Calculated properties

r2SCAN meta-GGA gives the TiHf₂O₆(001) surface in No. 14 a surface energy per unit area of 1.40 J/m². r2SCAN meta-GGA gives the Y₂BC₂(105) surface in No. 139 a surface energy per unit area of 1.71 J/m². r2SCAN+rVV10 predicts that the Cd₂TeS(011̄8) surface in No. 160 has a surface energy per unit area of 0.39 J/m². r2SCAN+rVV10 predicts that the (101) surface of Na2InBi5 in I4/mmm has a surface energy per unit area of 0.40 J/m². r2SCAN meta-GGA gives the BiSr₂KO₅(001) surface in No. 71 a surface energy per unit area of 0.90 J/m². r2SCAN meta-GGA gives the Pd₆Nd₃Sb₅(012) surface in No. 59 (remark: perhaps lowered by a distortion) a surface energy per unit area of 0.94 J/m². r2SCAN meta-GGA gives the (110) surface of Sc4PtGe3 in Pmm2 a surface energy per unit area of 1.13 J/m². r2SCAN meta-GGA predicts that the Sc₄GeSe₂(011) surface in No. 63 has a surface energy per unit area of 0.81 J/m². r2SCAN+rVV10 gives the Ga₂BiSe₄(211) surface in No. 126 a surface energy per unit area of 0.46 J/m². r2SCAN meta-GGA predicts that the Mn₃TaHf₂(213̄0) surface in No. 194 has a surface energy per unit area of 2.33 J/m². r2SCAN+rVV10 gives the Ga₃O₇As(022̄1) surface in No. 160 (remark: may be polar) a surface energy per unit area of 1.49 J/m². r2SCAN meta-GGA gives the (01-11) surface of Ti2Mn4Al3 in P-3m1 a surface energy per unit area of 1.84 J/m². r2SCAN meta-GGA gives the (11-1) surface of Ba3O2Br in P21/m a surface energy per unit area of 0.27 J/m². r2SCAN meta-GGA gives the Sn₃Hf₅C(101̄0) surface in No. 193 a surface energy per unit area of 1.45 J/m². r2SCAN+rVV10 predicts that the In₅Hg₂Te₂(100) surface in No. 64 has a surface energy per unit area of 0.40 J/m². r2SCAN+rVV10 predicts that the (10-1) surface of Sc5As2Se4 in C2/m has a surface energy per unit area of 0.68 J/m². r2SCAN+rVV10 gives the Rb₅AsS₄Br₂(110) surface in No. 38 a surface energy per unit area of 0.29 J/m². r2SCAN+rVV10 gives the X2 phase YSO(101̄) surface a surface energy per unit area of 1.27 J/m². r2SCAN meta-GGA gives the AlBeTa₄(332) surface in No. 124 a surface energy per unit area of 2.93 J/m². r2SCAN+rVV10 gives the Sn₂CdSb₂(0001) surface in No. 166 a surface energy per unit area of 0.41 J/m². r2SCAN meta-GGA gives the Zn₂BaSb₂(010) surface in No. 62 a surface energy per unit area of 0.51 J/m². r2SCAN+rVV10 gives the Mo₅Ta₆Ti(132) surface in No. 65 a surface energy per unit area of 3.03 J/m². r2SCAN meta-GGA predicts that the Co₃Fe₄Ge(0001) surface in No. 166 has a surface energy per unit area of 1.90 J/m². r2SCAN meta-GGA gives the AlNiHf(202̄1) surface in No. 189 (spin-restricted) a surface energy per unit area of 2.24 J/m². r2SCAN+rVV10 gives the (001) surface of Ac3Zn2Si4 in C2/m a surface energy per unit area of 1.14 J/m². DFT-LDA predicts that the InNiSb(111) surface in No. 216 (spin-restricted) has a surface energy per unit area of 0.78 J/m². r2SCAN+rVV10 gives the NbTi₅C₃(010) surface in No. 12 a surface energy per unit area of 2.83 J/m². r2SCAN meta-GGA predicts that the In₅CuSe₄S₄(001) surface in No. 111 (remark: may be polar) has a surface energy per unit area of 0.34 J/m². r2SCAN meta-GGA gives the InK₂Sb(001) surface in No. 63 (remark: perhaps lowered by a distortion) a surface energy per unit area of 0.11 J/m². r2SCAN meta-GGA predicts that the (310) surface of TiNb3N4 in Pm-3m (remark: perhaps lowered by a distortion) has a surface energy per unit area of 1.66 J/m². r2SCAN meta-GGA gives the InY₃O₆(213̄1) surface in No. 148 a surface energy per unit area of 1.34 J/m². r2SCAN meta-GGA predicts that the Ge₃Si₁₃(111) surface in No. 1 (remark: may be polar) has a surface energy per unit area of 1.51 J/m².